Calculated properties

Task: estimate the DFT (PBEsol) result for diffusion of S along the boundary of a Σ7 (321)[1̄11] symmetric tilt bicrystal of fcc Rh (remark: the same calculation in r2SCAN missed its lab check).
Answer: Em of the S–vacancy complex on Rh sites, ∥ [1̄11] 1.06 eV, Em of the S–vacancy complex on Rh sites, ∥ [14̄5] 1.46 eV, Em^[1̄11] (S interstitial/interstitialcy) 1.53 eV and Em^[14̄5] (S interstitial/interstitialcy) 2.04 eV